Q: What does HSE06 hybrid DFT give for a Ga vacancy near the interface of amorphous Al2O3 on amorphous InGa3Zn2O8 (2.2 Å into the amorphous InGa3Zn2O8 from interface 1) (remark: one site in one model; includes a wider rearrangement of the stack; this method missed its lab check)?
A: The transition level above valence band of amorphous InGa3Zn2O8 (+1/0) is 1.07 eV and the transition level above valence band of amorphous InGa3Zn2O8 (0/-1) is 1.49 eV.